Cu (Fm$\bar{3}$m), Ag_Cu-N_i pair, 108 atoms in the defect-free supercell
functional: r²SCAN
remark: not checked against measurements
binding energy (of the most stable configuration found, positive if they attract): 0.099 eV